DD-PBE0 on HSE06 geometries predicts that N_i in monoclinic GaInO4Zn (P2/m, No. 10) (Ga and Zn ordered in rows, charge 0, spin 1/2, about Cs symmetry, nucleus: O with 1 N at 1.34 Å and 2 In at 2.15 Å, 1.34 Å from the atom with the most spin) (remark: the sign means little, as η is near 1) has a quadrupole coupling eQVzz/h of ¹⁷O of 10.7 MHz.
RPBE at r2SCAN's lattice gives a Se_P-H_i pair in zinc-blende InP (defect charge 0, point group C3v) a bond length H-In (at the defect, 64-site cell, one k-point) of 1.903 Å.
r2SCAN+rVV10 gives wurtzite BeO with Zn on 50% of the cation sites (stress-free, one quasi-random Be24Zn24O48 cell, uniform polarization reversal through the layered hexagonal structure) (remark: not checked against measurements) a switching barrier of 245.0 meV per formula unit and an energy of the reversed state relative to the start, with the dopants left in place of 9.6 meV per formula unit.
rev-vdW-DF2 predicts that the reaction CH3CH(CH3)CH3* → CH3CH(CH2)CH3* + H* on Al/Cu-terminated η2-CuAl(001) (axes b < c < a) has a C-H distance in the transition state (breaking bond) of 1.59 Å, a magnitude of the transition state's imaginary frequency (rigid slab) of 1220 cm-1, a net Bader charge on the adsorbate in the transition state of -0.59 e and a zero-point correction to the forward barrier of -0.17 eV.
r2SCAN with semicore states predicts that an O atom (bonded to 3 Ga at 1.86 to 1.92 Å) in amorphous In-Ga oxide (In:Ga = 1:2) (defect-free, quenched sample 5) (remark: such values missed their lab check; a learned potential made the glass) has a quadrupole coupling C_Q of ¹⁷O of 6.53 MHz.
one-shot HSE06 on r2SCAN+rVV10 orbitals and geometries predicts that an isolated slab with 6 metal-atom layers built from bulk ferroelectric Pca21 Hf0.5Zr0.5O2 in the (100) orientation (P along c, Hf and Zr in alternate planes, 1×2 periodicity, bare slab, doping 1 Mg_Hf and 1 V_O per 51 Å², dopant sites in the first cation layer at the face with the lower vacuum level before doping) (remark: not checked against measurements) has a solution energy (taking up rock-salt MgO and giving off monoclinic HfO2) of 0.126 eV per Mg.
r2SCAN+rVV10 predicts that a surface O atom (bonded to H and Hf, and to Si of the adsorbate; accepting an H bond from O; level with the adsorbate-free surface's top heavy atom) beside intact adsorbed SiH3(NMe2) on hydroxylated monoclinic HfO2(-111), with 2.3 terminal OH and 2.3 bridging OH per nm² (coverage 0.76 per nm²) has a bond length O-H of 0.96 Å, a bond length O-Hf of 2.26 Å, a bond length O-Si (to the adsorbate) of 1.82 Å and a hydrogen-bond length from H to its acceptor (accepted from O) of 1.75 Å.
DFT-r2SCAN gives phosphorus trapped by the aluminum vacancy in tetragonal Al3Ru2 (I4/mmm, No. 139) (energetically most favorable Al site) (remark: not checked against measurements) a log10 of the vacancies per host atom needed to trap half of the P (100 °C) of -81.8, a log10 of the vacancies per host atom needed to trap half of the P (400 °C) of -45.7 and a log10 of the vacancies per host atom needed to trap half of the P (800 °C) of -29.0.
ωB97X-D3(BJ) predicts that the post-reaction complex of the gas-phase protolysis Rh(OH)2F4 + H2O → Rh(OH)3F3 + HF (S = 3/2) has an entropy at 298 K and 1 bar relative to the separated reactants of -143.4 J/(mol K), a O-O distance (additional bond between the two reactants) of 2.22 Å, a O-O Mayer bond order (additional bond between the two reactants) of 0.24, a total Hirshfeld charge on the first reactant's atoms of -0.11 e and a net spin population on the first reactant's atoms of 2.58.
HSE06 ΔSCF predicts that a Si atom (bonded to 3 O at 1.65 to 1.70 Å and 1 Si at 2.36 Å; 1.3 Å from the defect's centre; 1.5 Å into the amorphous SiO2 from the interface) at an O vacancy (charge -2; 0.4 Å into the amorphous SiO2 from the interface) in a stack of Si3N4 with an overlayer of SiO2 (remark: atoms' shifts narrowly missed their lab check; one small model of the interface; the carrier is trapped on other atoms nearby; the frozen core made Si's shifts 12% too large in test molecules) has a core-level Si 2p binding-energy shift (relative to the same atom without the defect) of -2.47 eV.
PBE0-D3(BJ)//ωB97X-D3(BJ) predicts that the gas-phase dissociative electron attachment e⁻ + SeCl(NEt2) → Se(NEt2)⁻ + Cl (remark: not checked against measurements) has a thermochemical threshold energy at 0 K of 1.19 eV.
DFT-r2SCAN predicts that the recoil ejection of Mo from the surface of clean Mo(110) surface after addition of 7.2 H/nm² (0 K, 0.84 nm² cell, Mo kicked outward along the normal, 10 Mo-Mo and 2 Mo-H bonds to the surface, 1.11 Å below the topmost atom) (remark: this method missed its lab check on differences between elements' cohesive energies) has a frozen-atom removal energy (to take neutral Mo far away with every atom frozen) of 7.60 eV.
r2SCAN ΔSCF on r2SCAN+rVV10 geometries predicts that a C atom (bonded to 3 H and C; one of 4 alike) of intact adsorbed Si(OEt)4 on bare C54-TiSi2(001) (coverage 0.64 per nm²) (remark: not checked against measurements; the thin slab distorts; the surface is metastable, as it has a lower form) has a core-level C 1s binding-energy shift (relative to C bonded to 3 H and C in gaseous Si(OEt)4, after adding the adsorbate-free surface's work function) of -1.46 eV, an initial-state part of the C 1s shift (relative to C bonded to 3 H and C in gaseous Si(OEt)4, after adding the adsorbate-free surface's work function) of 0.30 eV and a final-state (screening) part of the C 1s shift (relative to C bonded to 3 H and C in gaseous Si(OEt)4, after adding the adsorbate-free surface's work function) of -1.76 eV.
binary-encounter-Bethe (BEB) theory on G0W0 levels//ωB97X-D3(BJ) predicts that gaseous SiCpCl (name: chloro(cyclopentadienyl)silicon) (remark: not checked against measurements) has an electron energy at the peak of the ionization cross section of 66 eV.
DFT-r2SCAN gives C-for-Si substitutional defect at the coincidence heterointerface between C54 TiSi2(001) and N-terminated TiN(111) (solute coverage of one atom per 1.38 nm², surface unit cells matched 7:19, relative rotation 4.2°, -3.1% and -3.6% strain on TiN, a < b < c setting) (remark: not checked against measurements; an idealized interface, with no sites tried inside the TiN; the solute relaxes over 1 Å off that site) a segregation energy from its most stable form, off the lattice sites beside an empty Si site, in bulk TiSi2 (negative if bound) (most stable site) of -2.74 eV.
PBEsol on rescaled r2SCAN geometries gives a free-standing 0.83 nm thick (110) film of HfSi2 (Cmcm) (14 atomic layers, both faces Si-terminated and cut 0.38 Å above the next Si layer, 300 K, current along [1-10]) (remark: not checked against measurements) a ballistic conductance per width of 2.74 G₀/nm, a ballistic conductance per cross-sectional area of 0.257 ×10¹⁵ S/m², a ratio to the bulk's ballistic conductance per area of 0.996 and a ratio to the bulk's conductivity (at the same constant relaxation time) of 0.598.